Calculated properties

crystal	symmetry	method	calculated band gap E_g [eV]
K3AgSn2O6	P2_1	HSE06	2.6
CaLaCu3Si	Cmmm	r2SCAN	0.0
YHf2Zr10C8O8	C2/m	r2SCAN	0.0
Sr3Bi2O	Cmcm	HSE06	0.0